DFT results

Crystal & Space group & Theory & Shear modulus of elasticity [GPa] & Modulus of elasticity in tension [GPa] & Poisson's ratio ν & Mass density [g cm⁻³] & Bulk modulus [GPa] & Universal anisotropy factor A_U & experiment \\
\hline
La2Cu2Ag & P4/mbm & DFT (r2SCAN) & 13.8 & 38.4 & 0.39 & 7.30 & 59.6 & 1.9 & - \\
AgTiO3 & P-1 & DFT (r2SCAN) & 44.3 & 117 & 0.33 & 5.47 & 96.7 & 1.9 & - \\
monoclinic Zr2Pd4Cu3 & #12 & DFT (r2SCAN) & 50.5 & 137 & 0.36 & 9.75 & 166 & 1.7 & - \\
Sr3VN3 & Cmcm & DFT (r2SCAN) & 41.0 & 104 & 0.27 & 4.52 & 76.9 & 0.07 & - \\
monoclinic Y6SnP2S3 & #12 & DFT (r2SCAN) & 52.3 & 129 & 0.24 & 4.81 & 82.0 & 0.70 & - \\
tetragonal Nb5Pd4Au & #123 & DFT (r2SCAN) & 75.7 & 202 & 0.33 & 11.1 & 202 & 2.7 & - \\
YAu2Al3 & C2/m & DFT (r2SCAN) & 47.9 & 126 & 0.31 & 8.26 & 112 & 0.21 & - \\
cubic V6AlSb & #200 & DFT (r2SCAN) & 54.1 & 147 & 0.36 & 6.61 & 175 & 0.46 & - \\
monoclinic Ru2PdPt8 & #12 & DFT (r2SCAN) & 95.3 & 255 & 0.34 & 18.9 & 263 & 0.21 & - \\
rock-salt cadmium oxide & - & DFT (r2SCAN) & 53.5 & 143 & 0.34 & 8.18 & 149 & 0.00 & density 8.15 g/cm³ (rock-salt), bulk modulus 148 GPa (monteponite, isothermal) \\
orthorhombic Pb2Sb2S5 & #62 & r2SCAN+rVV10 & 15.9 & 41.4 & 0.31 & 6.02 & 33.6 & 0.53 & Pb2Sb2S5 (phase not stated): density 5.62 g/cm³ \\
orthorhombic RbYbBr3 & #62 & r2SCAN+rVV10 & 10.8 & 28.0 & 0.30 & 4.87 & 22.7 & 0.80 & - \\